First-principles data

Calculations on the reaction O-H* + HfI4 → O-HfI3* + HI on amorphous Ta2O5 with 4.7 OH/nm² (slab cell with a surface area of 1.27 nm²) with optB88-vdW//r2SCAN+rVV10 (remark: r2SCAN+rVV10 missed its lab check on barriers; one patch of a glass that a learned potential made; the slab has a lower form) yield a TS energy relative to separated reactants of -1.64 eV. With PBE0-D3(BJ) on r2SCAN+rVV10 geometries, we obtain for the reaction Si-N + NH3 → Si-NH2 + H-N of one molecule with one Si-N bond in hydrogenated amorphous silicon carbonitride (a-SiCN:H, 39 at.% H, Si36N22C28H54 cell) (3-bond average, typical sites) (remark: barely checked against measurements; the glass is a bond-switching model; probably about 0.2 eV too low, to judge by coupled cluster on molecules; at some sites the attacked bond doesn't fully break; at some sites a higher saddle may lie on the way) an energy of the transition state with respect to the separated reactants (free molecule and glass) of 2.30 eV and an activation energy relative to the molecule's lowest-energy state next to the bond of 2.49 eV.